Within r2SCAN, Ti at an interstitial site in monoclinic HfO2 (P2_1/c) (net magnetization 1 μB (q = +3), 0 μB (q = +2)) (remark: the spin is unsure; such energies were too low in their lab check) is found to have a vertical PL energy, conduction band electron captured by the defect at q = +3 of 1.27 eV and a vertical excitation energy from the defect level to the CBM, initial charge state +2 of 2.98 eV.